Calculated properties

Calculations on a hafnium self-interstitial in monoclinic hafnium(IV) oxide (space group P2$_{1}$/c) (defect charge -1, electron spin 1/2, point symmetry ~C1) with HSE06 yield a combined contribution of all hafnium atoms to the net spin magnetisation of 0.70 electrons and a combined contribution of all oxygen atoms to the net spin magnetisation of 0.30 electrons.
Calculations on lanthanum replacing hafnium in hafnium zirconate (space group Pc) (polar orthorhombic phase, Hf and Zr in alternate (001) planes, charge +1, spin 1, about C1 symmetry) with HSE06 (remark: a lower, rearranged state exists; the defect's images may have set the spin's place) yield a combined contribution of all hafnium atoms to the net spin magnetisation of -0.04 electrons, a combined contribution of all lanthanum atoms to the net spin magnetisation of 0.04 electrons, a combined contribution of all oxygen atoms to the net spin magnetisation of 2.02 electrons and a combined contribution of all zirconium atoms to the net spin magnetisation of -0.02 electrons.